Calculated properties

At the ωB97M-V//r²SCAN+rVV10 level, the HCl/amorphous SiO$_{2}$ adsorption system, dried surface with strained, exposed silicon and 1.4 free OH per nm² (coverage 0.69 per nm², intact) (remark: the same calculation in r2SCAN+rVV10 missed its lab check; one small patch, and a learned potential made the glass; the surface is metastable, as it has a lower form) shows an adsorption energy (negative if bound) of -0.41 eV.